First-principles data

compound & case & theory & remark & result \\
\hline
bare Ru(0001) slab & tricarbonyl(trimethylenemethane)ruthenium adsorbed on a full inhibitor layer of butanoic acid (bound by nPrCOOH → C4H7O2* + ½ H2; 6.3 per nm²), 1.57 nm² supercell & r2SCAN+rVV10 & - & shortest distance from the molecule's O to an inhibitor's H 2.64 Å; height of the precursor's Ru above the undisturbed layer's top heavy atom 3.8 Å; net Bader charge of the adsorbed molecule -0.01 e \\
disordered RuO2 layer on Ru(0001), with 3.8 OH per nm² (a model of ruthenium's native oxide) & reaction C2H3O2* + H2 → AcOH + H* at a full inhibitor layer of acetic acid (bound by AcOH + OH* → C2H3O2* + H2O; 3.8 per nm²), 1.57 nm² cell & RPBE//r2SCAN+rVV10 & r2SCAN+rVV10 missed its lab check on layers' densities and losses; its electronic state is in doubt; one patch of a glass that a learned potential made & activation barrier (from the adsorbed state) 0.77 eV; transition-state energy (relative to the separated reactants) 1.04 eV; reaction energy (from the separated reactants to the adsorbed products) 1.01 eV; reaction energy (from the separated reactants to the separated products) 0.31 eV; desorption energy of the gaseous product -0.70 eV \\